DFT results

## Rh<sub>3</sub>In in No. 139, thallium replacing indium, 1 in 8
HISS results
electronic DOS in a window of about ±0.4 eV centered on the Fermi energy: 0.451 states/eV per atom

## ZnPbTi<sub>4</sub>N<sub>2</sub> in No. 187, neutral nitrogen vacancy, 32-atom cell
r²SCAN+rVV10 results
electronic DOS in a window of about ±0.4 eV centered on the Fermi energy: 0.604 states/eV per atom

## NbMoSe<sub>4</sub> in No. 51
rVV10 results
electronic DOS in a window of about ±0.4 eV centered on the Fermi energy: 0.611 states/eV per atom
Hill shear modulus: 24.40 GPa
isotropic Young's modulus in the Voigt–Reuss–Hill (VRH) scheme: 62.48 GPa
Voigt-Reuss-Hill Poisson ratio ν<sub>VRH</sub>: 0.281

## BaZnGa<sub>2</sub>Al in No. 119, neutral barium vacancy, 25-atom cell
PBEsol results
electronic DOS in a window of about ±0.4 eV centered on the Fermi energy: 0.383 states/eV per atom

## SrAg3Ga2 in C2/m
PBEsol results
electronic DOS in a window of about ±0.4 eV centered on the Fermi energy: 0.442 states/eV per atom

## WMn<sub>2</sub>Pt<sub>9</sub> in No. 123, neutral platinum vacancy (site 1 of 4), 24-atom cell
r2SCAN results
electronic DOS in a window of about ±0.4 eV centered on the Fermi energy: 0.614 states/eV per atom
spin polarization near E<sub>F</sub>: 14.57 %
total magnetic moment per cell: 20.27 μB
largest atomic spin magnetic moment: 4.179 μB

## Cu3Au-type PtCu<sub>3</sub>
WC results
electronic DOS in a window of about ±0.4 eV centered on the Fermi energy: 0.455 states/eV per atom

## Nb<sub>5</sub>Pt<sub>4</sub>Cu in No. 123, neutral niobium on the platinum site (site 1 of 2), 40-atom cell
r2SCAN results
electronic DOS in a window of about ±0.4 eV centered on the Fermi energy: 0.749 states/eV per atom

## WMo<sub>2</sub>Al<sub>8</sub> in No. 12
mBEEF results
electronic DOS in a window of about ±0.4 eV centered on the Fermi energy: 0.167 states/eV per atom

## TiVMo<sub>2</sub>O<sub>6</sub> in No. 146
r2SCAN results
remark: doubtful: the cells may differ in a second way, such as a distortion that only some of them made, so their differences needn't come from the stated change
electronic DOS in a window of about ±0.4 eV centered on the Fermi energy: 0.272 states/eV per atom
spin polarization near E<sub>F</sub>: -53.69 %

## TaNi<sub>14</sub>Ga in No. 123, neutral nickel vacancy (site 3 of 5), 32-atom cell
PBEsol results
electronic DOS in a window of about ±0.4 eV centered on the Fermi energy: 1.334 states/eV per atom
spin polarization near E<sub>F</sub>: -36.96 %
total magnetic moment per cell: 9.034 μB
largest atomic spin magnetic moment: 0.724 μB

## Co<sub>6</sub>BSi<sub>2</sub> in No. 189, neutral cobalt on the silicon site, 27-atom cell
r2SCAN results
electronic DOS in a window of about ±0.4 eV centered on the Fermi energy: 0.746 states/eV per atom
spin polarization near E<sub>F</sub>: -61.04 %
total magnetic moment per cell: 24.4 μB
largest atomic spin magnetic moment: 1.833 μB

## CuAl<sub>4</sub> in No. 139, germanium replacing aluminum (next to 8 Al and 4 Cu), 12.5% Ge
r2SCAN results
electronic DOS in a window of about ±0.4 eV centered on the Fermi energy: 0.326 states/eV per atom

## Rh<sub>3</sub>Co<sub>7</sub> in No. 8, silver replacing rhodium (next to 10 Co and 2 Rh), 1 in 9
r²SCAN+rVV10 results
electronic DOS in a window of about ±0.4 eV centered on the Fermi energy: 0.822 states/eV per atom
spin polarization near E<sub>F</sub>: -58.78 %
total magnetic moment per cell: 45.32 μB
largest atomic spin magnetic moment: 2.054 μB

## Hf3Cu2Al7 in C2/m, Pd substituting for Cu, 1 in 6
HSE12s results
electronic DOS in a window of about ±0.4 eV centered on the Fermi energy: 0.275 states/eV per atom

## NbW<sub>3</sub>Mo<sub>2</sub>C<sub>3</sub> in No. 156
HSE06 results
electronic DOS in a window of about ±0.4 eV centered on the Fermi energy: 0.356 states/eV per atom

## Y<sub>21</sub>Se<sub>12</sub>Cl<sub>2</sub> in No. 2, middle pair
PBEsol results
electronic DOS in a window of about ±0.4 eV centered on the Fermi energy: 0.724 states/eV per atom
pair interaction energy (negative = attractive): 0.048 eV

## Mg<sub>3</sub>Ag<sub>4</sub>Al in No. 139
PBEsol results
electronic DOS in a window of about ±0.4 eV centered on the Fermi energy: 0.235 states/eV per atom

## MgMnIn4S8 in R3m, Sb substituting for S (next to 3 In and 1 Mg), 1 in 16
PBEsol results
remark: not the ground state
electronic DOS in a window of about ±0.4 eV centered on the Fermi energy: 0.220 states/eV per atom
spin polarization near E<sub>F</sub>: 61.00 %
total magnetic moment per cell: 8.955 μB
largest atomic spin magnetic moment: 4.042 μB

## Si<sub>11</sub>C in No. 115, neutral interstitial carbon, 48-atom cell
GFN1-xTB (tight binding) results
electronic DOS in a window of about ±0.4 eV centered on the Fermi energy: 0.102 states/eV per atom

## Y<sub>4</sub>ZnGa<sub>3</sub> in No. 25
BEEF-vdW results
electronic DOS in a window of about ±0.4 eV centered on the Fermi energy: 0.993 states/eV per atom

## Ca3PtGa3Sn2 in P31m, neutral Sn vacancy, 27-atom cell
r2SCAN results
electronic DOS in a window of about ±0.4 eV centered on the Fermi energy: 0.332 states/eV per atom

## Ta7BiGa4C4 in P-3m1, far pair
AM05 results
electronic DOS in a window of about ±0.4 eV centered on the Fermi energy: 0.403 states/eV per atom

## TiRuIrSn in I-4m2, Zn substituting for Sn, 1 in 8
vdW-DF2 results
electronic DOS in a window of about ±0.4 eV centered on the Fermi energy: 0.399 states/eV per atom